When CdBeSi2P4 [I-4] is calculated with r2SCANh, the calculated smallest valence-to-conduction band separation at the same k-point is 2.15 eV, the calculated fundamental gap including spin–orbit effects is 2.09 eV, the ρ is 3.32 g/cm³ and the formation energy ΔEcp relative to the most competing phases is 49 meV/atom.